{"compound": "Ag2AlInTe4", "space_group": "C2, #5", "method": "MS2", "electron effective mass [m_e]": 0.10}
{"compound": "CsCl-type MgLa (110) surface", "system": "11.2 Å film", "method": "DFT (PBE)", "surface energy [J/m2]": 0.79}
{"compound": "ordered Sn0.75Ge0.25O", "space_group": "P21, #4", "system": "nanosheet, 2 layers", "method": "DFT-LDA", "calculated smallest direct gap [eV]": 1.755}
{"compound": "Y2In (11-20) surface", "space_group": "P63/mmc, #194", "system": "8.0 Å film", "method": "vdW-DF-C09", "surface energy [J/m2]": 1.28}
{"compound": "ordered CdS0.5Se0.5 (11-20) surface", "space_group": "P3m1, #156", "system": "6.3 Å film", "method": "hybrid DFT (HSE06)", "calculated smallest direct gap [eV]": 2.865}
{"compound": "ordered HfS1.5Se0.5", "system": "neutral sulfur-site vacancy (V_S) (site 1 of 3) in a sheet, 36-atom cell", "method": "DFT (r2SCAN)", "height between the outermost atoms [Å]": 3.257, "mean outward shift of the defect site's first shell of neighbours [Å]": 0.398, "largest shift of a host atom [Å]": 0.402}
{"compound": "ordered InSe0.75S0.25", "space_group": "Cm, #8", "system": "nanosheet, 1 layer", "method": "TPSS", "remark": "doubtful: it includes the strain energy of another functional's geometry", "formation energy [eV/atom]": -0.52}
{"compound": "Al2CTe", "space_group": "R3m, #160", "system": "neutral interstitial oxygen (O_i), 64-atom cell", "method": "hybrid DFT (HSE06)", "remark": "doubtful: the step to a band edge, which was taken from another method's bands, may not hold here", "calculated widest gap near the Fermi level [eV]": 0.411, "calculated gap between filled and empty levels [eV]": 0.411}
{"compound": "Li4In2AlAs", "space_group": "C2/m", "method": "MACE-MPA-0 (machine-learned potential)", "volume [Å³/atom]": 18.0}
{"compound": "HgZnSeTe", "space_group": "R3m", "method": "hybrid DFT (HSE06)", "calculated smallest direct gap [eV]": 0.644}
{"compound": "TiCo", "space_group": "Pm-3m, #221", "system": "tungsten atom occupying a titanium lattice site (W_Ti), 1 in 16", "method": "DFT (PBEsol)", "spin polarisation near the Fermi level [%]": 9.23}
{"compound": "hexagonal GaS", "system": "nanosheet, 2 layers", "method": "PBE+D4", "electron affinity [eV]": 3.96}
{"compound": "Si4CGe3", "space_group": "Cm", "method": "DFT (r2SCAN)", "density of states within about 0.4 eV of the Fermi level [states/eV per atom]": 0.062}
{"compound": "MnSb2F12", "space_group": "P-1, #2", "system": "nanosheet, 1 layer", "method": "hybrid DFT (HSE06)", "largest spin moment on one atom [μB]": 4.280}
{"compound": "HfCoNiSi2 (100) surface", "space_group": "I-4m2, #119", "system": "5.6 Å film", "method": "DFT (r2SCAN)", "density of states within about 0.2 eV of the Fermi level [states/eV per atom]": 0.622, "spin polarisation near the Fermi level [%]": 23.62, "largest spin moment on one atom [μB]": 1.264}
{"compound": "Ti2CuAl (110) surface", "space_group": "Pmmm, #47", "system": "6.9 Å film", "method": "WC", "work function [eV]": 4.32}
{"compound": "TiPdSi2", "space_group": "Pmn21", "system": "(100) surface, 7.8 Å film", "method": "PW91", "surface energy [J/m2]": 1.15}
{"compound": "rock-salt AgCl", "space_group": "Fm-3m", "system": "(001) surface, 14.0 Å film", "method": "DFT-LDA", "electron affinity [eV]": 5.06, "experiment": "AgCl (Fm-3m): electron affinity = 3 eV"}
{"compound": "zircon TbVO4", "method": "hybrid DFT (HSE06)", "largest spin moment on one atom [μB]": 5.893}
{"compound": "HCdOCl", "space_group": "P63mc, #186", "system": "neutral hydrogen-site vacancy (V_H), 32-atom cell", "method": "DFT (PBEsol)", "mean outward shift of the defect site's first shell of neighbours [Å]": 0.095, "largest shift of a host atom [Å]": 0.095}
{"compound": "NbWMo2Se8", "space_group": "Pmm2, #25", "system": "arsenic atom occupying a selenium lattice site (As_Se) (site 1 of 4), 1 in 16", "method": "r²SCAN+D3(BJ)", "lattice constant a [Å]": 3.343, "lattice constant b [Å]": 12.88, "lattice constant c [Å]": 5.787, "mean distance from the doped site to its 3 nearest neighbours [Å]": 2.552, "change in volume per atom [%]": -0.158}
{"compound": "L12 La3In", "space_group": "Pm-3m", "system": "neutral In vacancy, 32-atom cell", "method": "DFT (PBEsol)", "density of states within about 0.4 eV of the Fermi level [states/eV per atom]": 1.302}
{"compound": "SnSi5Ge6", "space_group": "Pmm2, #25", "system": "neutral silicon self-interstitial (Si_i), 24-atom cell, from the pure elements", "method": "RPBE", "remark": "doubtful", "formation energy [eV]": 3.13}
{"compound": "Sr4Ti2TaNbO12", "space_group": "I4/mmm", "method": "DFT (PBE)", "density of states within about 0.4 eV of the Fermi level [states/eV per atom]": 0.204}